DFT results

1. InGeI3 (110) surface (Cmcm, no. 63), 16.5 Å film: vdW-DF3-opt1 ionization energy 5.8 eV